[r2SCAN+rVV10] Rb4Th2P6Se18 [P-1, #2]: nearest-neighbour bond length d(P–Se) = 2.13 Å, nearest-neighbour bond length d(Th–Se) = 2.99 Å, nearest-neighbour bond length d(Rb–Se) = 3.37 Å
[r2SCAN meta-GGA] Ba3CdSi2O8 [P-3m1]: nearest-neighbour bond length d(Si–O) = 1.60 Å, nearest-neighbour bond length d(Cd–O) = 2.29 Å, nearest-neighbour bond length d(Ba–O) = 2.48 Å
[r2SCAN meta-GGA] HfO6S [Pnma, #62]: nearest-neighbour bond length d(S–O) = 1.46 Å, shortest O–O distance = 1.51 Å, nearest-neighbour bond length d(Hf–O) = 2.11 Å
[r2SCAN meta-GGA] Ga4Ir2CoSc [R-3m, #166]: nearest-neighbour bond length d(Co–Ga) = 2.51 Å, nearest-neighbour bond length d(Ir–Ga) = 2.51 Å, nearest-neighbour bond length d(Sc–Ga) = 2.81 Å
[r2SCAN meta-GGA] Zn2RhY [Cmcm, #63]: nearest-neighbour bond length d(Rh–Zn) = 2.59 Å, nearest-neighbour bond length d(Y–Rh) = 2.75 Å
[r2SCAN meta-GGA] Zn4Ag5Cu2 [C2/m, #12]: nearest-neighbour bond length d(Cu–Zn) = 2.52 Å, shortest Zn–Zn distance = 2.63 Å, nearest-neighbour bond length d(Ag–Zn) = 2.69 Å
[r2SCAN+rVV10] Tl2SiSe2S [C2/m, #12]: nearest-neighbour bond length d(Si–S) = 2.17 Å, nearest-neighbour bond length d(Si–Se) = 2.23 Å, nearest-neighbour bond length d(Tl–Se) = 3.09 Å
[r2SCAN+rVV10] PdFr2Br6 [Fm-3m, #225]: nearest-neighbour bond length d(Pd–Br) = 2.49 Å, nearest-neighbour bond length d(Fr–Br) = 3.79 Å
[r2SCAN+rVV10] BiSm3Na4Se8 [R-3m, #166]: nearest-neighbour bond length d(Sm–Se) = 2.92 Å, nearest-neighbour bond length d(Bi–Se) = 2.93 Å, nearest-neighbour bond length d(Na–Se) = 3.01 Å
[r2SCAN meta-GGA] ScFeC2 [Amm2]: shortest C–C distance = 1.40 Å, nearest-neighbour bond length d(Fe–C) = 1.91 Å, nearest-neighbour bond length d(Sc–C) = 2.43 Å
[r2SCAN meta-GGA] AlZn2La8 [C2/m, #12]: nearest-neighbour bond length d(La–Zn) = 3.16 Å, nearest-neighbour bond length d(La–Al) = 3.22 Å
[r2SCAN+rVV10] CsLiHfSe3 [Cmcm]: nearest-neighbour bond length d(Li–Se) = 2.43 Å, nearest-neighbour bond length d(Hf–Se) = 2.70 Å, nearest-neighbour bond length d(Cs–Se) = 3.57 Å